DFT results

[DD-PBE0 on HSE06 geometries] 4H-silicon carbide, H at an interstitial site adjacent to N at an interstitial site, 4H polytype, charge +1, spin 1/2, about Cs symmetry, nucleus: C with 1 H at 1.09 Å, 1 N at 1.35 Å and 2 Si at 1.87 Å, 1.35 Å from the atom with the most spin: isotropic HFCC for ¹³C = -9.37 MHz, ¹³C anisotropic hyperfine parameter b (A∥ = a + 2b) = 20.2 MHz, local spin population from Voronoi analysis = 0.152 electrons